Calculated properties

Sb monomer on monolayer MoS2, unreacted with the surface
functional: HSE06+D3(BJ)//r²SCAN+rVV10
remark: the same calculation in r2SCAN+rVV10 missed its lab check
energy gain on adsorption of an isolated atom, E(slab) + E(free atom) − E(adatom/slab): 0.49 eV

isolated Co atom adsorbed on the basal plane of single-layer 1T-HfS2, unreacted with the surface
functional: HSE06+D3(BJ)//r²SCAN+rVV10
remark: the same calculation in r2SCAN+rVV10 missed its lab check
energy gain on adsorption of an isolated atom, E(slab) + E(free atom) − E(adatom/slab): 2.59 eV

graphene-supported single Sn adatom, unreacted with the surface
functional: PBEsol
remark: the same calculation in r2SCAN+rVV10 missed its lab check; the program warned about an electronic state
energy gain on adsorption of an isolated atom, E(slab) + E(free atom) − E(adatom/slab): 0.45 eV

single Pt adatom on TiN(111) with 1 ML of O occupying the sites of the next N layer, unreacted with the surface
functional: PBEsol
remark: the same calculation in r2SCAN+rVV10 missed its lab check; rests on an intact structure that is metastable against reacting with the surface; the program warned about an electronic state; an idealized termination
energy gain on adsorption of an isolated atom, E(slab) + E(free atom) − E(adatom/slab): 2.03 eV

isolated Bi adatom on Ta(110), unreacted with the surface
functional: r²SCAN+rVV10
remark: this method missed its lab check
energy gain on adsorption of an isolated atom, E(slab) + E(free atom) − E(adatom/slab): 4.24 eV

W/InP(110) (single adatom, bare surface), including any reaction with the surface
functional: rev-vdW-DF2
remark: the same calculation in r2SCAN+rVV10 missed its lab check; it reacts with the surface, and a lower structure may well be missing
energy gain on adsorption of an isolated atom, E(slab) + E(free atom) − E(adatom/slab): 6.10 eV

a single Ir adatom on bare rutile TiO2(110), unreacted with the surface
functional: rev-vdW-DF2
remark: the same calculation in r2SCAN+rVV10 missed its lab check; depends on the slab's thickness
energy gain on adsorption of an isolated atom, E(slab) + E(free atom) − E(adatom/slab): 2.83 eV

isolated Pd adatom on H-covered Si(111) (H bound 1:1 to the top-layer Si atoms), including any reaction with the surface
functional: r²SCAN+rVV10
remark: this method missed its lab check; it reacts with the surface, and a lower structure may well be missing
energy gain on adsorption of an isolated atom, E(slab) + E(free atom) − E(adatom/slab): 3.53 eV

Ni monomer on monolayer WSe2, unreacted with the surface
functional: PBEsol
remark: the same calculation in r2SCAN+rVV10 missed its lab check
energy gain on adsorption of an isolated atom, E(slab) + E(free atom) − E(adatom/slab): 3.39 eV

a single Bi adatom on bare θ-TaN(0001), ending in Ta, unreacted with the surface
functional: RPBE
remark: the same calculation in r2SCAN+rVV10 missed its lab check
energy gain on adsorption of an isolated atom, E(slab) + E(free atom) − E(adatom/slab): 4.06 eV

single Al adatom on α-cristobalite SiO2(101) with 4.9 F per nm², unreacted with the surface
functional: HSE06+D3(BJ)//r²SCAN+rVV10
remark: the same calculation in r2SCAN+rVV10 missed its lab check
energy gain on adsorption of an isolated atom, E(slab) + E(free atom) − E(adatom/slab): 0.36 eV

Ta/RuO2(110) (single adatom, bare surface), including any reaction with the surface
functional: r²SCAN+rVV10
remark: this method missed its lab check; it reacts with the surface, and a lower structure may well be missing; the slab's magnetism may be an artefact
energy gain on adsorption of an isolated atom, E(slab) + E(free atom) − E(adatom/slab): 11.96 eV

isolated Ti adatom on Cu(111), unreacted with the surface
functional: r²SCAN+rVV10
remark: this method missed its lab check
energy gain on adsorption of an isolated atom, E(slab) + E(free atom) − E(adatom/slab): 3.40 eV

isolated W atom adsorbed on the basal plane of single-layer 1T-SnS2, including any reaction with the surface
functional: rev-vdW-DF2
remark: the same calculation in r2SCAN+rVV10 missed its lab check; it reacts with the surface, and a lower structure may well be missing
energy gain on adsorption of an isolated atom, E(slab) + E(free atom) − E(adatom/slab): 7.40 eV

single Mo atom adsorbed on W(110) precovered with a (2×1) half monolayer of O in threefold hollows, including any reaction with the surface
functional: r²SCAN+rVV10
remark: this method missed its lab check; it reacts with the surface, and a lower structure may well be missing
energy gain on adsorption of an isolated atom, E(slab) + E(free atom) − E(adatom/slab): 3.63 eV

a single Cu adatom on monolayer MoTe2, unreacted with the surface
functional: HSE06+D3(BJ)//r²SCAN+rVV10
remark: the same calculation in r2SCAN+rVV10 missed its lab check
energy gain on adsorption of an isolated atom, E(slab) + E(free atom) − E(adatom/slab): 1.62 eV

adsorbed Ag monomer on clean α-Al2O3(0001), unreacted with the surface
functional: rev-vdW-DF2
remark: the same calculation in r2SCAN+rVV10 missed its lab check
energy gain on adsorption of an isolated atom, E(slab) + E(free atom) − E(adatom/slab): 0.65 eV

a single Ru adatom on bare bixbyite In2O3(111), including any reaction with the surface
functional: PBEsol
remark: the same calculation in r2SCAN+rVV10 missed its lab check; it reacts with the surface, and a lower structure may well be missing
energy gain on adsorption of an isolated atom, E(slab) + E(free atom) − E(adatom/slab): 4.84 eV

a single Rh adatom on bare GaN(10-10), unreacted with the surface
functional: PBEsol
remark: the same calculation in r2SCAN+rVV10 missed its lab check
energy gain on adsorption of an isolated atom, E(slab) + E(free atom) − E(adatom/slab): 3.76 eV

Mo monomer on monolayer MoSe2, unreacted with the surface
functional: PBEsol
remark: the same calculation in r2SCAN+rVV10 missed its lab check
energy gain on adsorption of an isolated atom, E(slab) + E(free atom) − E(adatom/slab): 1.27 eV

isolated Pt adatom on Ti(0001), unreacted with the surface
functional: PBEsol
remark: the same calculation in r2SCAN+rVV10 missed its lab check; includes a change of the slab's own moment; the program warned about an electronic state; the slab's magnetism may be an artefact
energy gain on adsorption of an isolated atom, E(slab) + E(free atom) − E(adatom/slab): 7.91 eV

Ta monomer on monolayer WS2, unreacted with the surface
functional: PBEsol
remark: the same calculation in r2SCAN+rVV10 missed its lab check
energy gain on adsorption of an isolated atom, E(slab) + E(free atom) − E(adatom/slab): 2.78 eV

single Mn adatom on monolayer h-BN, unreacted with the surface
functional: PBEsol
remark: the same calculation in r2SCAN+rVV10 missed its lab check
energy gain on adsorption of an isolated atom, E(slab) + E(free atom) − E(adatom/slab): 0.08 eV

In/ZrN(100) (single adatom, bare surface), unreacted with the surface
functional: PBEsol
remark: the same calculation in r2SCAN+rVV10 missed its lab check
energy gain on adsorption of an isolated atom, E(slab) + E(free atom) − E(adatom/slab): 2.36 eV